Simulation summary

[HSE06] fluorine-on-oxygen substitutional defect in InGaZnO₄ (amorphous), O site originally coordinated by three In atoms at 2.05, 2.06 and 2.12 Å (remark: a learned potential made the glass; not checked against measurements; one site in one model): O vacancy filling energy relative to ½F₂ (q = 0 empty, q = +1 filled, EF at the CBM, negative if exothermic) = -3.99 eV, O vacancy filling energy relative to ½F₂ (q = +2 empty, q = +1 filled, EF at the CBM, negative if exothermic) = -3.87 eV